Calculated properties

With r²SCANh, we obtain for ordered Li2Zn0.5Cd0.5GeS4 in Amm2 a calculated band gap of 3.32 eV.
With HSE06 hybrid DFT, we obtain for the (100) face of IrNi3B2 in C2/m (11.3 Å slab) a calculated band gap of 0.00 eV.
Calculations on the (11-20) face of ordered NaTaSe0.5S1.5 in P3m1 (5.1 Å slab) with HSE06 hybrid DFT yield a calculated band gap of 0.00 eV.
With HSE06 hybrid DFT, we obtain for the (100) face of rubidium tin trichloride in P2_1/m (22.0 Å slab) a calculated band gap of 4.05 eV.
With HSE06 hybrid DFT, we obtain for ordered ZnSn0.25Si0.75P2 in C2 a calculated band gap of 2.02 eV.
With HSE06 hybrid DFT, we obtain for NbMoN2 in P6_3/mmc a calculated band gap of 0.00 eV.
With HSE06 hybrid DFT, we obtain for a (010)-oriented film of Y2ScRh3 (slab thickness ca. 14 Å, Miller indices {110} in the underlying cubic lattice, Ir substitution at the outermost Rh positions) a calculated band gap of 0.00 eV.
Calculations on ordered PuAs0.75P0.25 in Pm-3m with HSE06 hybrid DFT yield a calculated band gap of 0.00 eV.
Calculations on Au3Cu7 in C2/m with HSE06 hybrid DFT yield a calculated band gap of 0.00 eV.
Calculations on Au2GeO3 in Cc with TM yield a calculated band gap of 0.56 eV.
With r2SCAN meta-GGA, we obtain for the (010) face of Sr2PdO4 in Pbam (14.6 Å slab) a calculated band gap of 0.89 eV.
With HSE06 hybrid DFT, we obtain for the (10-10) face of Al3PAs2 in P6_3mc (6.9 Å slab) a calculated band gap of 2.26 eV.